First-principles data

InBiBa2Se5 (Cmc2_1)
functional: HSE06
computed least direct gap: 2.09 eV
computed band gap with spin-orbit coupling: 1.64 eV
computed least direct gap with spin-orbit coupling: 1.91 eV
experimental value: band gap 1.4 eV

Rb2BaUSe4 (P2/m)
functional: HSE06
computed least direct gap: 2.52 eV

C8H5CuN2O2 (P2_1/c)
functional: HSE06
computed least direct gap: 1.88 eV
computed band gap with spin-orbit coupling: 1.87 eV

Li5Ca9B7O21F2 (P1)
functional: HSE06
computed least direct gap: 6.02 eV
computed band gap with spin-orbit coupling: 6.02 eV